DFT results

F⁻ attack on a Zr(OH)$_{2}$F-OZr(OH)$_{3}$ cluster representing ZrO$_{2}$ with Zr–O bond rupture in aqueous medium (3 further explicit waters, etchant at 1 mol/L, an alternative to the lowest path found, a path on which the metal first binds the new group) was studied in LC-ωPBE-D3(BJ)/SMD//B3LYP-D4 (remark: this method missed its lab check; the metal has fewer neighbors than in many solids, so may react far more easily than its film; the metal may hold too few waters; ωB97M-V's barriers on metals are below measured ones; forms with a further bridge, which can be much lower, were left out), where its effective activation Gibbs energy at 25 °C (maximum rise above the lowest preceding minimum, reactants included) equals 57.5 kJ mol⁻¹.
electron-impact ion-pair formation of Re⁺ and Cl⁻ from gas-phase ReCl was studied in CCSD(T)//ωB97X-D3(BJ) (remark: not checked against measurements; includes a large, rough spin-orbit shift; a ground state's spin is unsure), where its reaction threshold energy from thermochemistry at 0 K equals 7.37 eV.
O-adsorbed cubic TaN(100) (θ = 10.4 O/nm², initially adsorbate-free surface) (0.77 nm² cell) was studied in r2SCAN+rVV10 (remark: a rebuilt layer, which a real surface needn't reach; from a provisional projection; r2SCAN+rVV10's magnetism here may be an artefact; the slab may be too thin; the starting surface has a lower form), where its ICOHP(O-Ta), mean for added O bonded to 2 Ta equals -6.72 eV and its avg. O-Ta bond order from ICOBI, added O on 2 Ta equals 0.87.
Within detailed balance with unit sticking on r2SCAN+rVV10//rev-vdW-DF2, Br(ads) on Mo(111) (remark: the same calculation in rev-vdW-DF2 missed its lab check on binding energies) is found to have a log10(k$_{des}$/s⁻¹) at 200 °C of -31.6, a log10(k$_{des}$/s⁻¹) at 300 °C of -23.7 and a log10(k$_{des}$/s⁻¹) at 400 °C of -18.1.
Within ωB97M-V//ωB97X-D3(BJ), the gas-phase insertion reaction of SiH$_{2}$ with MoO$_{2}$Br$_{2}$ giving MoO$_{2}$(SiH$_{2}$Br)Br is found to have an Eckart tunneling correction factor for the highest transition state at 100 °C of 1, an Eckart tunneling correction factor for the highest transition state at 200 °C of 1, an Eckart tunneling correction factor for the highest transition state at 300 °C of 1 and an Eckart tunneling correction factor for the highest transition state at 400 °C of 1.
the gas-phase dissociation WCl5(OiPr)⁺ → WCl5 + OiPr⁺ (rearranged) was studied in ωB97M-V//ωB97X-D3(BJ) (remark: not checked against measurements; the ion is at best metastable), where its ΔE$_{diss}$(0 K) equals -1.26 eV.
Within HSE06 on r2SCAN geometries, an O atom (bonded to 2 Ga and 2 Zn; 2.71 Å from the defect) at interstitial H (charge -1; as H on metal; nearest metals Zn at 1.6 Å, Zn at 2.6 Å, Ga at 2.7 Å, Zn at 3.1 Å and In at 3.1 Å) in reduced-density amorphous InGaZnO$_{4}$ (ρ = 5.24 g cm⁻³) (remark: such values missed their lab check; a learned potential made the glass; usually not the lowest form at this charge) is found to have a C_Q (e²qQ/h) of ¹⁷O of 3.16 MHz.
the gas-phase silylation Co(tmeda)Cl2 + SiH4 → Co(tmeda)(SiH3)Cl + HCl (tmeda: tetramethylethylenediamine) was studied in r2SCAN-D4//ωB97X-D3(BJ) (remark: not checked against measurements; the saddle lies below the separated products), where its enthalpy change from separated reactants to the quartet-path TS at 298 K equals 124.0 kJ mol⁻¹.
A surface Si atom (bonded to 3 Co and 2 Si, and to C of the adsorbate; 0.1 Å below the adsorbate-free surface's top heavy atom; one of 2 alike) beside intact adsorbed C2H4 on clean CoSi$_{2}$(111) with the surface stacking sequence Si/Co/Si (coverage 0.91 per nm²) was studied in PBEsol ΔSCF on r2SCAN+rVV10 geometries (remark: its lab check passed, but had no case like this), where its E$_{B}$(Si 2p3/2) (E$_{F}$ = 0, calibrated to one experimental line) equals 99.31 eV and its silicon 2p3/2 core-electron binding energy shift (ΔCEBE) from the same level in the substrate equals -0.26 eV.
Within one-shot HSE06 on r2SCAN+rVV10 orbitals and geometries, a free-standing (100) film of 4 cation layers cut from body-centred tetragonal (P42/mnm) GaN (indexed on a 5.5 × 5.5 × 3.2 Å cell, bare) (remark: not checked against measurements) is found to have a surface energy (mean of both faces) of 1.20 J m⁻², a formation energy E$_{f}$ with respect to bulk wurtzite (P63mc) of 429.4 meV per cation and an energy of the crystal that it was cut from relative to the bulk wurtzite (P63mc) phase of 104.0 meV per cation.
Within ωB97X-D3(BJ), gaseous Al(Me-amd)⁺ (doublet, cation of: (N,N'-dimethylacetamidinato)aluminium) is found to have a center-to-ligand d$_{min}$(Al–N) of 1.857 Å, a longest center-to-ligand Al–N distance of 1.862 Å and a nitrogen–aluminum–nitrogen angle of 73 degrees.
CH$_{3}$CHCH$_{2}$* → CH$_{2}$CHCH$_{2}$* + H* on the Si-terminated NiSi$_{2}$(111) surface was studied in rev-vdW-DF2, where its C–H distance in the transition state, breaking bond equals 1.38 Å, its TS imaginary mode frequency with a frozen slab (absolute value) equals 789 cm⁻¹, its transition-state net Bader charge of the adsorbate equals -0.55 e and its ZPVE correction to the forward barrier height equals -0.17 eV.
The reaction N-H* + SiH2(NHtBu)2 → N-SiH(NHtBu)2* + H2 (first ligand exchange) on (0001)-oriented beta-Si$_{3}$N$_{4}$ with surface concentrations of 6.0 NH$_{2}$/nm2 and 6.0 NH/nm2 (1.50 nm² cell) was studied in RPBE//r2SCAN+rVV10 (remark: not checked against measurements), where its reactant E$_{ad}$ (negative for exothermic adsorption) equals 0.36 eV, its overall reaction energy ΔE (isolated reactants → isolated products) equals 0.28 eV, its reaction energy from isolated reactants to adsorbed products (before desorption) equals 0.31 eV and its ΔE for desorption of the volatile product equals -0.03 eV.
An O atom (bonded to 1 In and 3 Zn; 3.76 Å from the defect) at interstitial H (charge -1; as a hydroxyl; nearest metals Zn at 2.3 Å, In at 2.6 Å, In at 2.8 Å, Zn at 2.9 Å and In at 2.9 Å) in amorphous In-Ga-Zn-O (In:Ga:Zn = 5:1:6) was studied in HSE06 on r2SCAN geometries (remark: such values missed their lab check; a learned potential made the glass; it may ionize in a larger cell; metals trap two of the electrons, and in HSE06 such forms are almost never as stable as charge +1), where its C_Q (e²qQ/h) of ¹⁷O equals 1.71 MHz.
Within RPBE//r2SCAN+rVV10, the reaction N-H* + HfCl4 → N-HfCl3* + HCl (first ligand exchange) on Si(100)-(2×1), with one NH2 and one H on each dimer, and every NH2 on the same side of the row (1.18 nm² cell) (remark: not checked against measurements) is found to have a pre-reaction adsorption energy, negative when bound of -0.27 eV, a reaction energy ΔE, separated reactants → separated products of 0.99 eV, a reaction energy at the most stable site found, from separated reactants to separated products of 0.97 eV, a reaction energy from separated reactants to adsorbed products, before desorption of 0.55 eV and an energy cost of desorbing the gaseous product from the surface of 0.44 eV.
Within harmonic transition-state theory on optB88-vdW//rev-vdW-DF2, the reaction Ni(CH2CHCH2)(Cp)* → Ni(CH2CHCH)(Cp)* + H* on Al/Ni-terminated NiAl(110) (remark: the same calculation in rev-vdW-DF2 missed its lab check on barriers) is found to have a lg(k$_{fwd}$/s⁻¹) at 200 °C of 2.6, a lg(k$_{fwd}$/s⁻¹) at 300 °C of 4.2, a lg(k$_{fwd}$/s⁻¹) at 400 °C of 5.4, a log10 of the reverse reaction rate per site in s⁻¹ at unit coverages and 300 °C of -1.8 and a log10 of the probability of reaction per surface impingement from the gas at 300 °C of -6.7.
Within HSE06 on r2SCAN+rVV10 geometries, a parallel bilayer of GaS on H-MoTe2 in AbA CaaC stacking (sites lettered from the bottom, anions in capitals, strained to a common lattice) (remark: not checked against measurements) is found to have a VBM at K relative to the vacuum level above of -5.174 eV, a layer 1 character of the valence-band maximum (bottom layer = 1) of 100 %, a layer 2 character of the valence-band maximum (bottom layer = 1) of 0.00 %, a vacuum-aligned CBM at K (top-side vacuum reference) of -3.724 eV, a layer 1 contribution to the CBM (layers counted from the bottom) of 100 % and a layer 2 contribution to the CBM (layers counted from the bottom) of 0.00 %.
Within LDA, B3-type GaN with cation-site occupancies of 8.33% Zn and 8.33% Si (stress-free, one quasi-random Ga40Zn4Si4N48 cell) (remark: the same calculation in HSE06 missed its lab check) is found to have a computed band gap (counting any defect levels) of 1.52 eV.
Within optB88-vdW//rev-vdW-DF2, NH$_{3}$* ⟶ NH$_{2}$* + H* at the Si-terminated (011) facet of PtSi (lattice constants b < a < c) (remark: not checked against measurements) is found to have a Δ$_{r}$E for separately adsorbed species of -0.67 eV.
Within r2SCAN on r2SCAN+rVV10 geometries, one NO molecule in F-doped silicon oxide (SiOF) with 7 at.% F (amorphous Si$_{36}$F$_{8}$O$_{68}$ model) (at one cell's lowest site, centred 3.12 Å from the nearest atom of the undisturbed glass, closest contact N to O 2.91 Å) (remark: not checked against measurements; the glass is a bond-switching model; the search can miss sites where the gas takes an electron or reacts) is found to have an energy of solution from the gas phase (negative if energetically favourable) of -0.14 eV.
Within r2SCAN+rVV10, the added Co atom (originally bonded to 3 Co) carrying 2 Cl and 2 PMe3 on (0001) surface of cobalt with one adatom (1.31 nm² cell) (remark: a ligand lies nearer to the terrace than to the adatom; a state may be metastable) is found to have a Bader charge of the Co atom of 0.40 e, a total net charge on the ligands (Bader) of -1.03 e, a displacement of the Co atom toward the vacuum of 0.41 Å, a minimum Co-surface bond length of 2.41 Å and a CN of Co to the surface (remaining bonds, excluding ligands) of 3.
Within a collision-limit estimate on r2SCAN-D4//PBE0-D3(BJ), the gas-phase reaction [La(SMe)3]2 → 2 La(SMe)3 (remark: not checked against measurements) is found to have a log10 k$_{∞}$ (s⁻¹), upper bound, 200 °C of -8.8, a log10 k$_{∞}$ (s⁻¹), upper bound, 300 °C of -3.9 and a log10 k$_{∞}$ (s⁻¹), upper bound, 400 °C of -0.5.
scission of surface-bound SiCl$_{3}$CH$_{3}$ into surface-bound CH$_{3}$ and SiCl$_{3}$ on W(110) was studied in optB88-vdW//rev-vdW-DF2 (remark: not checked against measurements), where its Δ$_{r}$E for separately adsorbed species equals -1.49 eV.
vacancy-compensated Y-doped Pca2₁ ZrO$_{2}$, Y on 6.25% of cation sites and vacancies on 1.56% of O sites ((001) film at -1% biaxial strain, one quasi-random Zr30Y2O63 cell, uniform polarization reversal through the tetragonal structure) was studied in LDA (remark: the same calculation in r2SCAN+rVV10 missed its lab check; real films switch at far lower fields), where its intrinsic coercive field for forward switching, from the steepest slope of the energy path equals 7.9 MV/cm and its intrinsic coercive field from the maximum slope of the switching path, backward equals 7.5 MV/cm.
CCHCHCCHCHCHCO adsorbed on Rh(211) was studied in rev-vdW-DF2, where its Bader charge on the adsorbate (net) equals -1.04 e, its ΔΦ upon adsorption (1 adsorbate per 1.07 nm²) equals -0.55 eV and its highest-frequency harmonic mode of the adsorbate equals 3053 cm⁻¹.
the gas-phase reaction SnH2(NHMe2) → SnH2 + HNMe2 was studied in a collision-limit estimate on r2SCAN-D4//PBE0-D3(BJ) (remark: not checked against measurements), where its log10 k$_{∞}$ (s⁻¹), upper bound, 200 °C equals 5.3, its log10 k$_{∞}$ (s⁻¹), upper bound, 300 °C equals 7.4 and its log10 k$_{∞}$ (s⁻¹), upper bound, 400 °C equals 8.9.
the gas-phase dissociation EtOH → C2H5 + OH (parent molecule: ethanol) was studied in PBE0-D3(BJ)//ωB97X-D3(BJ) (remark: not checked against measurements), where its bond cleavage energy at 0 K equals 3.84 eV.
A surface Hf atom (bonded to 6 O, and to O of the adsorbate; 3.3 Å below the adsorbate-free surface's top heavy atom) beside intact adsorbed benzaldehyde on amorphous HfO2 with 6.7 OH per nm² (coverage 0.84 per nm²) was studied in r2SCAN ΔSCF on r2SCAN+rVV10 geometries (remark: its lab check passed, but had no case like this; one small patch, and a learned potential made the glass; less sure for a transition metal in a compound), where its hafnium 4f7/2 core-electron binding energy shift (ΔCEBE) from the same level in the substrate equals 0.27 eV, its initial-state component of the Hf 4f7/2 binding energy shift with respect to the substrate line equals 0.20 eV and its screening component of the substrate-referenced hafnium 4f7/2 binding-energy shift equals 0.07 eV.
Within harmonic transition-state theory on rev-vdW-DF2, CCH$_{2}$CH$_{2}$CCCH$_{2}$CHC(a) → CCH$_{2}$CH$_{2}$C(a) + CCH$_{2}$CHC(a) on oxygen-precovered iridium (211) at 3.7 O nm⁻² (1.09 nm² cell) (remark: this method missed its lab check on clean surfaces' barriers) is found to have a log10 of the reverse reaction rate per site in s⁻¹ at unit coverages and 300 °C of 0.8.
An O atom (in C5H7O2; bonded to C, and to Ga of the surface; one of 2 alike) of reacted acetylacetone (enol) (split into C5H7O2 (on Ga) and H (on O)) on adsorbate-free β-Ga$_{2}$O$_{3}$(010) (coverage 0.73 per nm²) was studied in r2SCAN+rVV10 (remark: the surface is metastable, as it has a lower form; other products may be lower), where its length of the O–C bond equals 1.28 Å, its O–Ga bond length to the surface equals 1.91 Å and its perpendicular height above the outermost heavy atom of the adsorbate-free substrate equals 1.8 Å.
An arsenic–boron divacancy (VAs–VB) in cubic BAs (in its lowest form at each charge) was studied in HSE (remark: not checked against measurements), where its lowest of the three principal elastic dipole components, charge +1, Fermi level pinned to the VBM (positive = lattice dilation) equals -0.1 eV, its middle eigenvalue of the elastic dipole tensor, charge state +1, E$_{F}$ at the valence band maximum (positive for lattice expansion) equals -0.1 eV and its most positive principal value of the elastic dipole tensor for charge state +1, Fermi level pinned at the VBM (positive for an expansive defect) equals 4.1 eV.
Within ωB97M-V/C-PCM//B3LYP-D4, the aqueous cleavage of the Si-O bond of Si(CH=CH2)(OH)2-OSiH3 (a cluster model of a low-k film or a silane's monolayer) by acid hydrolysis with H3O⁺ (3 further explicit waters, etchant at 1 mol/L, associative path) (remark: this method missed its lab check; a structure keeps a stray imaginary mode; probably too high, as the hydronium must stay beside the bond) is found to have a ΔG‡ of the second TS (Si–O scission with H transfer, 25 °C) measured from the separated reactants of 87.4 kJ mol⁻¹.